Simulation summary

Crystal; Space group; Functional; Remark; Surface energy γ [J/m2]
PtSiZr (331); F-43m, #216; r2SCAN; may be polar; 2.14